- CdRbClBr₂ (P2₁/m, No. 11): GGA-PBEsol formation energy -1.40 eV per atom